## TiVSi4 [F222], (110) surface, 6.1 Å film
GGA-PBE results
work function: 4.19 eV

## NiO (101) [No. 131], 9.7 Å film
RPBE results
work function: 4.84 eV
measured: NiO (NaCl type, Fm-3m): work function 5.55 eV

## theta-TaN (11-20), 5.9 Å film
GGA-PBEsol results
work function: 4.44 eV
measured: TaN (phase not stated): work function 4.3 eV (film, approximate, gate metal)

## Ti2AlAs [Imm2], (100) surface, 3.4 Å film
GGA-PBE results
work function: 4.00 eV

## AgSe, (110) thin film, about 10 Å thick, with S for the outermost Se
r2SCAN+SOC results
work function: 6.06 eV

## PdNi3 (110) [No. 47], 8.3 Å film
GGA-PBEsol results
work function: 5.19 eV

## Co2ZrSi2 (100) [No. 139], 3.7 Å film
rev-vdW-DF2 results
work function: 4.80 eV

## TaNiAl2 (100) [No. 119], 3.8 Å film
DFT-LDA results
work function: 3.91 eV

## LuRuB4 (010) [No. 55], 17.1 Å film
r²SCAN results
work function: 4.49 eV

## CrB, (001) thin film, about 9 Å thick, with Mo for the outermost Cr
optB86b-vdW results
work function: 4.47 eV

## tetragonal WSi2 (001) [No. 139], 11.7 Å film
GGA-PBE results
work function: 4.47 eV
measured: WSi2 (I4/mmm): work function 4.62 eV

## HfSnS2Se2 [No. 10], atomically thin sheet, 2 layers
r2SCAN+rVV10 results
work function: 6.18 eV

## WMoTe4, Sb_{Te} defect (next to 2 Mo and 1 W) in a sheet, 1 in 24
BLYP results
remark: doubtful
work function: 4.58 eV

## SnSTe [No. 156], atomically thin sheet, 1 layer
r2SCAN+D3(BJ) results
remark: doubtful
work function: 5.66 eV

## NbSb2 (010) [No. 12], 7.2 Å film
RPBE results
work function: 4.26 eV

## orthorhombic PtSi (001), 5.9 Å film
GGA-PBEsol results
work function: 4.70 eV
measured: PtSi (Pnma): work function 4.97 eV